YAl<sub>2</sub>Si<sub>2</sub> (P-3m1) by r2SCAN => intrinsic resistivity at 300 K 15.0 μΩ-cm
MoGaGe (I4mm) by r2SCAN => mean atomic volume 15.1 Å³ per atom
half-Heusler LiMgBi by HSE06 => mean atomic volume 25.8 Å³ per atom
SrMnInH<sub>6</sub> (F-43m) by r2SCAN => mean atomic volume 9.6 Å³ per atom